Simulation summary

* Ga2AuCuZr2 (No. 156): r2SCAN 4d orbital population per Zr atom (occupied states) 3.1, barycentre of the filled part of the Zr 4d band referenced to the Fermi energy -2.28 eV, 3d orbital population per Cu atom (occupied states) 9.6, barycentre of the filled part of the Cu 3d band referenced to the Fermi energy -3.41 eV, 5d orbital population per Au atom (occupied states) 9.4, barycentre of the filled part of the Au 5d band referenced to the Fermi energy -5.64 eV
* ZrSe2O6 (No. 14): r2SCAN 4d orbital population per Zr atom (occupied states) 1.8, zirconium 4d band centre (filled states only, valence band top at zero) -3.48 eV, 4p orbital population per Se atom (occupied states) 2.0, selenium 4p band centre (filled states only, valence band top at zero) -4.64 eV, 2p orbital population per O atom (occupied states) 4.9, oxygen 2p band centre (filled states only, valence band top at zero) -2.42 eV
* AgPtMg3 (No. 63): r2SCAN 5d orbital population per Pt atom (occupied states) 9.5, barycentre of the filled part of the Pt 5d band referenced to the Fermi energy -3.21 eV, 4d orbital population per Ag atom (occupied states) 9.9, barycentre of the filled part of the Ag 4d band referenced to the Fermi energy -5.58 eV
* Au2AgNiBa8 (No. 10): r2SCAN 5d orbital population per Au atom (occupied states) 9.8, barycentre of the filled part of the Au 5d band referenced to the Fermi energy -4.89 eV